When diffusion of interstitial S in cubic TaC in Fm$\bar{3}$m, cubic (S on the C site with that atom kicked out in the ground state, at the highest saddle point for 3D diffusion, where S has 4 C and 3 Ta neighbors) is calculated with r2SCAN meta-GGA, the minimum S-C distance is 1.77 Å, the minimum S-Ta distance is 2.23 Å, the d(S–nearest ideal C site) is 1.55 Å and the S jump distance is 1.68 Å.